Calculated properties

Compound & Space group & System & observed & Functional & Remark & E$_{vac}$ − E$_{CBM}$ [eV] \\
\hline
ScInO3 & R3c & (11-20) surface, 10.7 Å film & - & DFT-LDA & - & 4.5 \\
(0 0 1) rock salt MgSe surface & Fm$\bar{3}$m, #225 & 5.4 Å film & - & r2SCAN meta-GGA & - & 2.8 \\
(0 1 0) monoclinic ordered HgS$_{0.5}$Se$_{0.5}$ surface & Cm, #8 & 6.4 Å film & - & GGA-PBE & - & 4.4 \\
aluminium chloride & - & substitutional Si impurity at the Al site (Si$_\text{Al}$) in a sheet, 1 in every 8 substituted & - & WC & - & 5.0 \\
GeSi2N4 & P21/m & (010) surface, 4.4 Å film & - & GGA-PBEsol & - & 5.2 \\
hexagonal ordered InSe$_{0.5}$S$_{0.5}$ & P6$_{3}$mc, #186 & nanosheet, 1 layer & - & PBE+D3(BJ) & doubtful & 4.6 \\
(11$\bar{2}$0) rhombohedral ZnYPO surface & R$\bar{3}$m, #166 & 3.8 Å film & - & GGA-PBEsol & - & 3.0 \\
(0 0 1) tetragonal AlLiO$_{2}$ surface & P4$_{1}$2$_{1}$2, #92 & 7.8 Å film & - & revPBE+D3(BJ) & - & 2.3 \\
wurtzite AlSb & P63mc & (11-20) surface, 6.5 Å film & AlSb (zincblende, F-43m): electron affinity 3.65 eV & rSCAN & - & 4.5 \\
(11$\bar{2}$0) trigonal AlGaScN$_{3}$ surface & P3m1, #156 & 4.8 Å film & - & HSE03 & - & 2.7 \\
(0 1 0) monoclinic ordered CdS$_{0.75}$Se$_{0.25}$ surface & Cm, #8 & 6.4 Å film & - & PBE0@PBE & - & 3.5 \\
alpha-cristobalite SiO2 & P41212 & (001) surface, 7.0 Å film & SiO2 (amorphous): electron affinity 0.9 eV (298 K) & PBE+D3 & - & 4.5 \\
rhombohedral Sb$_{2}$S$_{3}$ & R$\bar{3}$m, #166 & nanosheet, 2 layers & - & PBE+D3(BJ) & - & 5.1 \\
BiAsSeTe2 & R3m & sheet, 1 layer & - & DFT-LDA & doubtful & 4.6 \\
monoclinic ZnCd$_{2}$Cl$_{6}$ & C2/m, #12 & nanosheet, 1 layer & - & DFT-LDA & - & 4.2 \\
InGaNAs & P3m1 & (11-20) surface, 7.5 Å film & - & optB86b-vdW & - & 4.6 \\
ZnHfO3 & R3c & (11-20) surface, 7.9 Å film & - & GGA-PBE & - & 3.1 \\
GaSe & - & neutral Se vacancy (VSe) in a sheet, 32-atom cell & - & r2SCAN meta-GGA & doubtful & 3.9 \\
ScInAlN3 & P3m1 & (11-20) surface, 9.4 Å film & - & GGA-PBE & - & 3.8 \\
(11$\bar{2}$0) 2H-AlP surface & - & 5.8 Å film & - & DFT-LDA & - & 4.5 \\
3R-MoSSe & R3m & sheet, 1 layer & - & optB86b-vdW & doubtful & 4.5 \\
(0 1 0) orthorhombic BaI$_{2}$ surface & - & 5.4 Å film & - & optB88-vdW & - & 2.5 \\
(1 0 0) PbFCl-type BaFI surface & - & 4.6 Å film & - & GGA-PBEsol & - & 2.3 \\
(0 1 0) PbCl2-type BaCl$_{2}$ surface & - & 7.0 Å film & - & r2SCAN meta-GGA & - & 1.4 \\
monoclinic ordered Na$_{0.5}$Li$_{0.5}$NbBr$_{6}$ & Pc, #7 & nanosheet, 2 layers & - & DFT-LDA & doubtful & 5.4 \\
(1 1 0) orthorhombic InAgS$_{2}$ surface & - & 10.6 Å film & - & r2SCAN+rVV10 & - & 4.9 \\
(10$\bar{1}$0) hexagonal PbS surface & P6$_{3}$mc, #186 & 7.1 Å film & PbS (Fm-3m): electron affinity 4.6 eV (300 K) & r2SCAN meta-GGA & - & 4.0 \\
Pb3Sn2Se2Te3 & Imm2 & (010) surface, 9.4 Å film & - & DFT-LDA & - & 4.0 \\
(11$\bar{2}$0) ferroelectric NbLiO$_{3}$ surface & R3c, #161 & 7.7 Å film & NbLiO3 (R3c): electron affinity 1.5 eV & GGA-PBE & - & 4.4 \\
AlN & Fm-3m & (110) surface, 4.3 Å film & AlN (P63mc): electron affinity 1.9 eV & LAK & - & 4.3 \\
(11$\bar{2}$0) rhombohedral ordered Zn$_{0.5}$Hg$_{0.5}$S$_{0.5}$Se$_{0.5}$ surface & R3m, #160 & 6.1 Å film & - & GGA-PBEsol & - & 4.4 \\
HfO2 & P42/nmc & (100) surface, 5.4 Å film & HfO2 (phase not stated): electron affinity 2.7 eV & GGA-PBEsol & - & 2.1 \\